Task: estimate the optPBE-vdW result for the point defect V_S^0 in In3AsS2 [Immm] (30-atom supercell).
Answer: mean density of states in a window of roughly ±0.4 eV centred on EF 0.284 states/eV per atom

Q: What does rMS-RPBEl give for the point defect V_As^0 in CaPtAs [P-6m2] (24-atom supercell) (remark: doubtful)?
A: The mean density of states in a window of roughly ±0.4 eV centred on EF is 0.457 states/eV per atom.

Task: estimate the TPSS result for Y8CoAgAu [Cm].
Answer: mean density of states in a window of roughly ±0.4 eV centred on EF 0.967 states/eV per atom

Q: What does DFT (r2SCAN) give for Ta2CoAl3 [P63/mmc]?
A: The mean density of states in a window of roughly ±0.4 eV centred on EF is 0.672 states/eV per atom.

Q: What does GFN1-xTB (tight binding) give for the point defect As_S (next to 3 W) in W3VS6Se2 [Imm2] (substitution level 1/12) (remark: doubtful: it relaxed to a cell whose proportions differ from the given one's by over 8%)?
A: The mean density of states in a window of roughly ±0.4 eV centred on EF is 0.597 states/eV per atom.

Task: estimate the TASK result for the point defect I_Se (site 3 of 4) in NbWS2Se2 [P3m1] (substitution level 1/16) (remark: doubtful: the cells may differ in a second way, such as a distortion that only some of them made, so their differences needn't come from the stated change).
Answer: mean density of states in a window of roughly ±0.4 eV centred on EF 0.291 states/eV per atom

Q: What does r2SCAN+SOC give for the point defect V_Ca^0 in CaHf3N4 [P63/mmc] (48-atom supercell)?
A: The mean density of states in a window of roughly ±0.4 eV centred on EF is 0.203 states/eV per atom.

Task: estimate the hybrid DFT (HSE06) result for Ca2Sc2Sb2P [I4/mmm].
Answer: mean density of states in a window of roughly ±0.4 eV centred on EF 0.544 states/eV per atom

Task: estimate the WC result for Ag2Pd4Al [P1].
Answer: mean density of states in a window of roughly ±0.4 eV centred on EF 0.429 states/eV per atom

Task: estimate the DFT (LDA) result for a neutral He interstitial in BaMn2Sn2 [I4/mmm] (25-atom cell).
Answer: mean density of states in a window of roughly ±0.4 eV centred on EF 0.584 states/eV per atom, net magnetic moment of the simulation cell (spin only) 0.000 Bohr magnetons and largest on-site spin moment 3.348 Bohr magnetons

Q: What does r2SCAN+SOC give for the point defect V_N^0 (site 1 of 3) in Hf3Zr3CN3 [Cm] (30-atom supercell)?
A: The mean density of states in a window of roughly ±0.4 eV centred on EF is 0.494 states/eV per atom.

Q: What does hybrid DFT (HSE06) give for MgZnGa [C2/m]?
A: The mean density of states in a window of roughly ±0.4 eV centred on EF is 0.264 states/eV per atom.

Task: estimate the DFT (LDA) result for the point defect V_Te^0 (site 1 of 2) in La8Ge3AsTe4 [R-3m] (32-atom supercell).
Answer: mean density of states in a window of roughly ±0.4 eV centred on EF 0.396 states/eV per atom

Task: estimate the vdW-DF2 result for the point defect O_C in HfZrC [P3m1] (substitution level 1/9).
Answer: mean density of states in a window of roughly ±0.4 eV centred on EF 0.822 states/eV per atom

Task: estimate the DFT (r2SCAN) result for Nb7Ru [I4/mmm].
Answer: mean density of states in a window of roughly ±0.4 eV centred on EF 0.858 states/eV per atom

Q: What does DFT (r2SCAN) give for the point defect Ni_Ge in Hf4Co7Ge6 [Im-3m] (substitution level 1/12)?
A: The mean density of states in a window of roughly ±0.4 eV centred on EF is 0.434 states/eV per atom.